Calculated properties

Within r2SCAN ΔSCF on HSE06 geometries, a Hf atom (bonded to 6 O at 1.90 to 2.79 Å; 2.4 Å from the defect's centre; 0.9 Å into the monoclinic HfO2 from the interface) at an O vacancy (charge +2; 2.5 Å into the monoclinic HfO2 from the interface) in a stack of monoclinic HfO2(001) slab supported on non-crystalline SiO2 (remark: atoms' shifts narrowly missed their lab check; one small model of the interface; the frozen core made Hf's shifts 21% too large in test molecules) is found to have a core-level Hf 4f binding-energy shift (relative to the mean line inside the monoclinic HfO2 without the defect) of 0.71 eV.